Calculated properties

Compound & Symmetry & Theory & Remark & Calculated band gap [eV] \\
\hline
Ge2 Sn1 Y2 & P4/mbm & HSE06 & - & 0.00 \\
La3Au2 & P4/mbm & r2SCAN & - & 0.00 \\
As1 Ca3 P1 & C2/c & HSE06 & - & 1.80 \\
C$_{18}$H$_{24}$K$_{2}$O$_{8}$S$_{2}$ & P$\bar{1}$ & r2SCAN+rVV10 & - & 4.31 \\
Cd1 F8 Hg1 Na2 & P$\bar{1}$ & HSE06 & - & 0.49 \\
I1 Pd1 Pr1 & P$\bar{3}$m1 & HSE06 & 4f levels left out & 0.77 \\
Au1 Br1 Se1 & Pnma & HSE06 & - & 1.11 \\
As2 Au2 K1 Na3 & Pm & HSE06 & - & 0.94 \\
Gd6 O12 Te1 & R$\bar{3}$ & HSE06 & - & 4.47 \\
LiSrSi2 & Pnma & HSE06 & - & 0.00 \\
pentahydrite (MgSO$_{4}$·5H$_{2}$O) & - & HSE06 & - & 7.42 \\
Na3 P1 S3 & P2$_{1}$3 & HSE06 & - & 3.44 \\